Calculated properties

Crystal, Space group, Method, Modulus of elasticity in shear [GPa], Young's modulus (Y) [GPa]
K2MnV2O7, P42/mnm, r2SCAN+rVV10, 16, 42
SrLa3Te4, Pm-3m, PBEsol, 27, 70
Hf6WO6N6, R-3, r2SCAN, 108, 283
BaMgNi2O6, R-3, r2SCAN, 49, 128
PdBr2, Pnnm, r2SCAN, 5, 14
Cd3Si6As8, P4332, r2SCAN+rVV10, 27, 70
LiVO3, R3c, r2SCAN, 46, 121
V3C2P, P63/mmc, r2SCAN, 158, 392